Calculated properties

* ZrCoCuAl (F-43m): DFT (r2SCAN) mean Bader atomic volume of zirconium 13.4 Å3, mean Bader atomic volume of cobalt 17.9 Å3, mean Bader atomic volume of copper 16.8 Å3, mean Bader atomic volume of aluminum 10.5 Å3
* cubic copper nickel telluride (CuNiTe) (F-43m, No. 216): DFT (r2SCAN) σ_abs/V for a small spherical nanoparticle in water at λ = 400–700 nm 12 μm²/μm³, σ_abs/V for a small spherical nanoparticle in water at λ = 700–1350 nm 14 μm²/μm³
* monoclinic uranyl pyrovanadate (P21/c, No. 14): DFT (r2SCAN) elastic tensor component C44 28.2 GPa, elastic tensor component C55 35.5 GPa, elastic tensor component C66 18.9 GPa, elastic tensor component C15 -13.9 GPa, elastic tensor component C25 -2.9 GPa, elastic tensor component C35 -44.1 GPa
* tetragonal intermetallic NbV2Pd9 (P4/mmm, No. 123): DFT (r2SCAN) mean Bader atomic volume of niobium 12.6 Å3, mean Bader atomic volume of vanadium 10.4 Å3, mean Bader atomic volume of palladium 16.2 Å3
* tetragonal scandium aluminum germanide (ScAlGe2) (I4/mmm, No. 139): DFT (r2SCAN) closest Al–Ge contact distance 2.67 Å, Ge–Ge nearest-neighbor distance 2.77 Å, closest Sc–Ge contact distance 2.85 Å
* tetragonal palladium indium antimonide (Pd6InSb) (P4/mmm, No. 123): DFT (r2SCAN) mean Bader atomic volume of palladium 16.2 Å3, mean Bader atomic volume of indium 14.8 Å3, mean Bader atomic volume of antimony 16.8 Å3
* rhombohedral thallium cerium bismuth sulfide (Tl3CeBi3S8) (R-3m, No. 166): r²SCAN + spin-orbit coupling spin splitting of the valence band 0.00 meV, valence-band spin-splitting strength αv 0.00 eV Å, conduction-band spin splitting Δc 0.00 meV, spin-splitting coefficient α for conduction electrons 0.00 eV Å
* CaMg2P2 (P-3m1): DFT (r2SCAN) electron density-of-states effective mass 1.6 m_0, effective DOS Nc (T = 300 K) 5.1e+19 per cm³, ΔE to next CB 1.30 eV, hole eff. mass 0.52 m_0, effective hole mass for density of states calculations 0.65 m_0, effective density of states at the valence band edge at room temperature 1.3e+19 per cm³
* Hf3Fe2Zn (P4/mmm): DFT (r2SCAN) Hf 5d contribution to N(EF) in states per eV per Hf atom 0.54, Fe 3d contribution to N(EF) in states per eV per Fe atom 0.38, Zn 3d contribution to N(EF) in states per eV per Zn atom 0.019
* BaCaCuGeSi2 (Fmmm): DFT (r2SCAN) real dielectric function ε1(633 nm) 11, dielectric loss factor ε″ at 633 nm wavelength 15
* tetragonal intermetallic Ti3Zn2 (I4/mmm, No. 139): DFT (r2SCAN) Vzz at the Zn nucleus -3.29 ×10²¹ V/m², EFG asymmetry parameter η at the Zn site 0.00, Zn quadrupolar coupling magnitude 9.69 MHz, highest Zn NQR frequency 2.91 MHz
* cubic intermetallic LuIn3 (Pm-3m, No. 221): DFT (r2SCAN) modulus of elasticity in shear 24.7 GPa, Young's modulus (Y) 65.4 GPa, Poisson's ratio 0.33, crystal density 9.09 g/cm3, bulk modulus −V(∂P/∂V) 62.4 GPa, universal anisotropic index 0.02
* tetragonal zirconium cobalt phosphide (ZrCo4P2) (P42/mnm, No. 136): DFT (r2SCAN) closest Co–P contact distance 2.22 Å, closest Zr–P contact distance 2.71 Å
* monoclinic C8H24Cl2S2Sb2Sn (P21/c, No. 14): r²SCAN+rVV10 convex hull distance ΔE_hull 110 meV/atom, cohesive energy Ec 3.69 eV atom⁻¹, crystal density 2.32 g/cm3, formation energy per atom including spin-orbit coupling -0.208 eV atom⁻¹
* tetragonal intermetallic Zr4ZnGa (P4/mcc, No. 124): DFT (r2SCAN) imaginary dielectric function ε2 (interband only) at 0.5 eV 82, imaginary dielectric function ε2 (interband only) at 0.75 eV 49, imaginary dielectric function ε2 (interband only) at 1 eV 38, imaginary dielectric function ε2 (interband only) at 1.25 eV 32, imaginary dielectric function ε2 (interband only) at 1.5 eV 21, imaginary dielectric function ε2 (interband only) at 2 eV 21
* monoclinic silver antimony diselenide (C2/c, No. 15): r²SCAN+rVV10 Vzz at the Ag nucleus -11.5 ×10²¹ V/m², EFG asymmetry parameter η at the Ag site 0.61, Vzz at the Sb nucleus -11.3 ×10²¹ V/m², EFG asymmetry parameter η at the Sb site 0.48, Sb quadrupolar coupling magnitude 149 MHz, highest Sb NQR frequency 42.9 MHz
* TiMo7 (R-3m): DFT (r2SCAN) R at λ = 450 nm 58 %, R at λ = 550 nm 60 %, R at λ = 633 nm 62 %, R at λ = 650 nm 63 %
* hexagonal intermetallic MgNiAl9 (P63/mmc, No. 194): DFT (r2SCAN) unscreened intraband plasma energy 5.37 eV, minimum Drude plasma frequency over polarization directions 5.21 eV, lowest plasmon energy 15.53 eV, −Re(ε)/Im(ε) at a wavelength of 633 nm 0.46, solar absorptance at zero transmittance 25 %, visible transmittance T_vis at a film thickness of 10 nm 10 %
* triclinic C24H26O6S2 (P-1, No. 2): r²SCAN+rVV10 electron effective mass in a direction tilted 3 degrees from the a axis 2.5 m_0, effective electron mass along a direction 10° from [010] 9.4 m_0
* hexagonal titanium iridium silicide (TiIrSi) (P-62m, No. 189): DFT (r2SCAN) σ_abs/V for a small spherical nanoparticle in water at λ = 400–700 nm 11 μm²/μm³, σ_abs/V for a small spherical nanoparticle in water at λ = 700–1350 nm 3.8 μm²/μm³
* tetragonal intermetallic BaRh4Sn6 (I-42m, No. 121): DFT (r2SCAN) Ba 5d contribution to N(EF) in states per eV per Ba atom 0.19, Rh 4d contribution to N(EF) in states per eV per Rh atom 0.37, Sn 5s contribution to N(EF) in states per eV per Sn atom 0.022, Sn 5p contribution to N(EF) in states per eV per Sn atom 0.22
* hexagonal BaCdOTe (P63mc, No. 186): r²SCAN+rVV10 mean Bader atomic volume of barium 27.9 Å3, mean Bader atomic volume of cadmium 22.1 Å3, mean Bader atomic volume of oxygen 19.2 Å3, mean Bader atomic volume of tellurium 42.2 Å3
* orthorhombic MnFe(PO4)2 (Pmc21, No. 26): r²SCAN+U effective mass of electrons 2.40 m_0
* monoclinic palladium ruthenium chloride (PdRuCl6) (C2/m, No. 12): r²SCAN+rVV10 largest local spin moment inside an integration sphere 1.20 μB
* hexagonal actinium nickel antimonide (AcNiSb) (P63/mmc, No. 194): hybrid DFT (HSE06) calculated E_gap 0.00 eV
* tetragonal InSnO2F (P4mm, No. 99): r²SCAN+rVV10 shifted to the HSE06 gap direct optical absorption onset E_onset at 1 μm⁻¹ 3.27 eV, calculated energy difference ΔE (absorption onset minus band gap) 0.70 eV, direct optical absorption onset E_onset at 10 μm⁻¹ 3.89 eV, direct-transition absorption coefficient α(589 nm) 0.00 per μm, maximum theoretical PV efficiency for a 0.5-micrometer-thick absorber (direct absorption only) 1.8 %
* tetragonal ScGe2TaO8 (I-4m2, No. 119): DFT (r2SCAN) effective mass of holes in the a–b plane 2.4 m_0, effective mass of holes in the c direction 6.8 m_0
* triclinic actinium cobalt iron oxide (Ac4Co3FeO12) (P-1, No. 2): hybrid DFT (HSE06) (remark: In HSE06's run a moment on Co fell from 1.57 to 0.16 μB. In many like cases that we examined, a state that kept its moment lay lower in HSE06, so this gap may be a higher state's, and far off) calculated E_gap 1.83 eV
* monoclinic intermetallic MgPdAu4 (C2/m, No. 12): DFT (r2SCAN) ΔEf -0.33 eV atom⁻¹
* orthorhombic intermetallic RhBi2 (Pnnm, No. 58): r²SCAN+rVV10 R at λ = 450 nm 59 %, R at λ = 550 nm 55 %, R at λ = 633 nm 51 %, R at λ = 650 nm 51 %
* Ni6(P3O10)(P2O7)2 (P21/m): r²SCAN+U mean Bader atomic volume of nickel 9.3 Å3, mean Bader atomic volume of phosphorus 2.8 Å3, mean Bader atomic volume of oxygen 13.8 Å3
* InSn4Te5 (Immm): r²SCAN+rVV10 average Bader charge of In 0.65 e, average Bader charge of Sn 0.68 e, average Bader charge of Te -0.68 e